r2SCAN+rVV10 gives Bi₃SbTe₆ [R3m] a formation energy of -0.23 eV per atom. DFT-LDA predicts that In₂GaSbN₄ [Amm2] (remark: doubtful: it includes the strain energy of another functional's geometry) has a formation energy of -0.01 eV per atom. rev-vdW-DF2 predicts that WMo2Se4Te2 [P-6m2] has a formation energy of -0.44 eV per atom. PET-OMAD-S (machine-learned potential) gives Sr2SnBi2 [Immm] a formation energy of -0.70 eV per atom.